{"formula": "Fe4CoAl5", "sg": "P4/mmm", "case": "(103) surface", "xc": "DFT-r2SCAN", "surface energy [J/m2]": 1.92}
{"formula": "Zn2OS", "sg": "I-42d", "case": "(102) surface", "xc": "DFT-r2SCAN", "surface energy [J/m2]": 0.68}